molybdenum tungsten oxide MoWO6 (space group P4mm), substitutional vanadium on the W site, on 1 of 4 sublattice sites by WC → calculated largest gap near EF 0.226 eV, calculated HOMO-LUMO energy gap ΔEHL 0.000 eV
scandium iron silicide ScFeSi (space group P4/nmm), (100) face, 11.7 Å slab by r2SCAN (remark: doubtful) → work function Φ 4.03 eV
thorium nitride ThN, thin (001)-oriented layer, ca. 13 Å thick, outermost thorium exchanged for scandium by HISS → calculated VBM–CBM gap 0.00 eV
Hf3Zr2C2N3 (space group I4mm) by r2SCAN → cell parameter a 3.250 Å, lattice constant c 23.00 Å
SrSbS2I (space group P2_1/m), (010) face, 15.7 Å slab by PBEsol → electron affinity (EA) 3.51 eV
niobium molybdenum aluminum carbide Nb2MoAlC2 (space group P3m1), neutral missing Al atom (VAl) (next to 6 Al, 3 Mo and 3 Nb), relative to the pure elements, supercell of 48 atoms by r2SCAN+SOC (remark: doubtful: it includes the strain energy of another functional's geometry) → E_f 2.18 eV
C49 HfGe2, (100) face, 7.6 Å slab by r2SCAN → surface formation energy 1.67 J/m²
Ti-Au-Al compound Ti3Au4Al (space group I4/mmm), (100) face, 8.8 Å slab by PBEsol → average nearest-neighbour interatomic distance 2.674 Å, distance between the top and bottom atomic planes of the slab 6.790 Å, min. internuclear distance 2.615 Å